Calculated properties

## PdPtB2 in I-4m2, at 4.5 GPa
AM05 results
average DOS within approximately ±0.2 eV of the Fermi level: 0.157 states/eV per atom
mean magnitude of the group velocity on the Fermi surface: 6.066 10⁵ m/s

## stannite SnMnCu$_2$Se$_4$ in I$\bar{4}$2m, no. 121
DFT (LDA) results
average DOS within approximately ±0.2 eV of the Fermi level: 0.123 states/eV per atom
spin polarisation of the electronic states near the Fermi level: 19.24 %
highest spin moment of any atom: 4.566 Bohr magnetons

## Mo$_2$HfSi$_6$ in C222, no. 21
DFT-PBEsol results
remark: doubtful: the average over energy may be far from the value at the Fermi level itself, and can even change the other way
average DOS within approximately ±0.2 eV of the Fermi level: 0.287 states/eV per atom

## B1 NbC
SOGGA results
average DOS within approximately ±0.2 eV of the Fermi level: 0.352 states/eV per atom
mean magnitude of the group velocity on the Fermi surface: 8.307 10⁵ m/s
free-carrier plasma energy averaged over all directions: 7.657 eV
(ρλ)_avg over directions: 7.050 10⁻¹⁶ Ω m²

## NbCoAg in P63/mmc
rVV10 results
average DOS within approximately ±0.2 eV of the Fermi level: 1.337 states/eV per atom
spin polarisation of the electronic states near the Fermi level: -41.00 %
highest spin moment of any atom: 1.162 Bohr magnetons

## Ru$_2$LaSiAs in I4mm, no. 107
DFT (LDA) results
average DOS within approximately ±0.2 eV of the Fermi level: 0.447 states/eV per atom

## IrMn$_3$ in Pm$\bar{3}$m, no. 221
DFT-PBEsol results
average DOS within approximately ±0.2 eV of the Fermi level: 1.412 states/eV per atom
mean magnitude of the group velocity on the Fermi surface: 3.328 10⁵ m/s
spin polarisation of the electronic states near the Fermi level: 7.49 %
highest spin moment of any atom: 0.278 Bohr magnetons
observed: ordered moment 2.6 μB (L12 (AuCu3 type), for Mn)

## MgYAl4 in Immm
DFT-PBEsol results
average DOS within approximately ±0.2 eV of the Fermi level: 0.368 states/eV per atom
modulus of rigidity (Hill average): 50.46 GPa
VRH Young's modulus: 121.5 GPa
free-carrier plasma energy averaged over all directions: 4.773 eV
(ρλ)_avg over directions: 15.63 10⁻¹⁶ Ω m²
Voigt-Reuss-Hill Poisson ratio ν$_{VRH}$: 0.204